{"formula": "Ca3MoO6", "sg": "R-3, No. 148", "xc": "hybrid DFT (HSE06)", "a-axis length [angstrom]": 9.352, "length of lattice vector c [angstrom]": 10.97, "density [g/cm³]": 3.744, "average nearest-neighbor distance ⟨dNN⟩ [angstrom]": 2.032, "average distance between Mo and its 6 nearest neighbours [angstrom]": 1.915}
{"formula": "VPdS2", "sg": "P-6m2, No. 187", "case": "neutral sulfur antisite on the palladium site, 36-atom cell", "xc": "r2SCAN+rVV10", "electronic density of states near the Fermi level (within about 0.4 eV) [states/eV per atom]": 0.554}